- monoclinic silver gold gallium antimonide Ag₇AuGa₂Sb (Cm, No. 8): PBEsol average distance between Au and its 8 nearest neighbours 2.854 angstrom, average distance between Ag and its 8 nearest neighbours 2.866 angstrom